Task: estimate the r²SCAN+rVV10 result for a t-ZrO2 (101) slab in vacuum (P42/nmc, 6 cation layers) (Miller-indexed on a 3.6 × 3.6 × 5.2 Å cell, 1×2 surface supercell, no adsorbates, 1 Si replacing Zr per 91 Å² cell in the first subsurface cation layer) (remark: not checked against measurements).
Answer: solution energy with α-cristobalite consumed and monoclinic ZrO2 released 0.610 eV per Si and ΔE_vac(doped) − ΔE_vac(undoped) with ΔE_vac taken as dopant-side face minus far face 0.08 eV

Task: estimate the one-shot HSE06 on r²SCAN+rVV10 orbitals and geometries result for a slab model of the monoclinic HfO2 (-111) surface (P21/c, free-standing, 6 cation layers) (with 2 H2O taken up on each face, doped with 1 Si for Hf per 44 Å² cell, dopants in the middle layers) (remark: not checked against measurements).
Answer: solution energy with α-cristobalite consumed and monoclinic HfO2 released 2.365 eV per Si

Q: What does r²SCAN+rVV10 give for a freestanding rutile-type GeO2 (P42/mnm) nanosheet with (110) faces and a thickness of 6 cation layers (1 Si (on Ge) per 36 Å² 2×1 cell, clean faces, dopants at the film centre) (remark: not checked against measurements)?
A: The solution energy (taking up α-cristobalite and giving off rutile GeO2) is 0.538 eV per Si and the magnitude of the dopant-induced change in the vacuum potential step across the slab is 0.05 eV.

Q: What does one-shot HSE06 on r²SCAN+rVV10 orbitals and geometries give for a polar o-phase (Pca21) Hf0.5Zr0.5O2 (010) film with 6 layers of metal ions and vacuum on both sides (polar axis c, Hf and Zr in alternate planes, 2×1 cell, bare, doped with 1 Si for Hf per 53 Å² cell, dopants in the outermost cation layer) (remark: not checked against measurements)?
A: The solution energy with α-cristobalite consumed and monoclinic HfO2 released is -0.208 eV per Si.